compound & symmetry & theory & density of states within about 0.2 eV of the Fermi energy [states/eV per atom] \\
\hline
Sr$_{2}$Pd$_{2}$Bi$_{3}$ & C2/m, monoclinic & HSE06 & 0.385 \\